First-principles data

dissociation of adsorbed CoCl2 into adsorbed CoCl and Cl on Co/Si-terminated CoSi(100) with 5.1 preadsorbed I atoms per nm², simulation cell of 1.17 nm² in the surface plane; rev-vdW-DF2 (remark: the layer rearranges into a higher form than its reference, and a lower one may exist; the search may have missed a lower arrangement of the layer); Co-Cl distance in the transition state (breaking bond): 3.15 Å; magnitude of the transition state's imaginary frequency (rigid slab): 59 cm-1; net Bader charge on the adsorbate in the transition state: -1.04 e; zero-point correction to the forward barrier: 0.00 eV